First-principles data

| Formula | Symmetry | System | Theory | Atomic volume [Å3/atom] |
|---|---|---|---|---|
| LiLa<sub>2</sub>FeO<sub>6</sub> | R-3, no. 148 | - | r²SCAN+rVV10 | 11.1 |
| K<sub>4</sub>MgO<sub>3</sub> | P2<sub>1</sub>, no. 4 | - | r²SCAN+rVV10 | 17.2 |
| monoclinic KTi8Nb4TlPb2Sn3 | C2/m | - | r²SCAN+rVV10 | 20.7 |
| K<sub>2</sub>La<sub>2</sub>Se<sub>3</sub> | R-3m, no. 166 | - | r²SCAN+rVV10 | 35.9 |
| TbNiB | P4/nmm, no. 129 | - | r2SCAN meta-GGA | 15.8 |
| CsIr<sub>3</sub>O<sub>6</sub> | P6<sub>3</sub>/mmc, no. 194 | treated as non-magnetic | r2SCAN meta-GGA | 17.2 |
| SrNb<sub>2</sub>O<sub>3</sub> | I4/mmm, no. 139 | - | r2SCAN meta-GGA | 14.6 |
| LiCaYMoO<sub>6</sub> | Pc, no. 7 | - | r2SCAN meta-GGA | 11.5 |